DFT results

- TaNb3N4O4 [No. 5]: LDA (remark: doubtful: it includes the strain energy of another functional's geometry) mixing enthalpy with respect to I41md TaNO and I41md NbNO -0.004 meV/atom